{"formula": "Al₄Ga₃In", "sg": "Pm", "xc": "r²SCAN", "remark": "doubtful: the cell and its end members may not have kept one structure", "energy relative to the composition-weighted average of GaAl and InAl in their Pm forms [meV/atom]": 29.47}